DFT results

With r²SCAN, we obtain for Cs2Ag2PbF6 in C2/m, no. 12 a hull distance of 69 meV atom⁻¹, a cohesive energy Ec of 3.51 eV per atom, a ρ of 5.70 g/cc and a formation energy with SOC of -2.092 eV per atom.
Calculations on Ca2Rh3Ir in P6_3/mmc, no. 194 with r²SCAN yield a spectral reflectance R(λ) at 450 nm of 55 %, a spectral reflectance R(λ) at 550 nm of 58 %, a spectral reflectance R(λ) at 633 nm of 61 % and a spectral reflectance R(λ) at 650 nm of 62 %.
Calculations on La4AuIn in P2_1/m, no. 11 with r²SCAN yield a spectral reflectance R(λ) at 450 nm of 57 %, a spectral reflectance R(λ) at 550 nm of 63 %, a spectral reflectance R(λ) at 633 nm of 64 % and a spectral reflectance R(λ) at 650 nm of 64 %.
With r²SCAN, we obtain for Ca2CuGa2 in C2/m, no. 12 a CIELAB lightness L* of 80, an a* of 1, a CIELAB b* of 3 and a CIELAB chroma C* of 3.
Calculations on TiV3Ga2C2 in P3m1 with r²SCAN yield a theoretical Eg of 0.00 eV.
Calculations on Na4Mn2O5 in Fddd, no. 70 with r2SCAN+U yield an average atomic basin volume of sodium from Bader analysis of 8.3 Å^3, an average atomic basin volume of manganese from Bader analysis of 10.6 Å^3 and an average atomic basin volume of oxygen from Bader analysis of 15.4 Å^3.
Calculations on BaAu7Ge2 in Cmmm, no. 65 with r²SCAN yield a nearest-neighbour bond length d(Au–Ge) of 2.53 Å and a nearest-neighbour bond length d(Ba–Au) of 3.40 Å.
Calculations on cubic sodium tetraselenoantimonate with r2SCAN+rVV10 yield a pressure coefficient of the band gap dE_g/dP of -59.5 meV/GPa, a theoretical band-gap deformation potential dE_g/d ln V of 1.44 eV, a theoretical logarithmic volume derivative of the minimum direct bandgap of 1.44 eV and a bulk modulus of 24.2 GPa.
Calculations on Pd2GeSi in Pmc2_1, no. 26 with r²SCAN yield a bare plasma frequency ωpl of 5.21 eV, an rms Fermi velocity ⟨v_F²⟩^(1/2) of 8.08 ×10⁵ m/s, a resistivity–mean free path product (ρλ) of 15.2 ×10⁻¹⁶ Ω m², a min. plasma freq. of 4.78 eV, a max. plasma freq. of 5.65 eV and a resistivity scaling figure of merit ρλ for the best axis of 12.5 ×10⁻¹⁶ Ω m².
With r²SCAN, we obtain for La2Ni3Ga2 in Cmcm, no. 63 a number of 4s electrons per gallium atom in filled states of 1.1, an EF-referenced center of mass of the occupied Ga 4s partial DOS of -6.56 eV, a number of 4p electrons per gallium atom in filled states of 2.2 and an EF-referenced center of mass of the occupied Ga 4p partial DOS of -2.92 eV.
Calculations on Pt2Zn4GaAl in P-6m2, no. 187 with r²SCAN yield a Fermi-level density of states g(EF) in the presence of SOC of 0.20 per eV per atom.
Calculations on C6H16Cl2N2O3 in P2_1, no. 4 with r2SCAN+rVV10 yield an E_form of -0.52 eV per atom.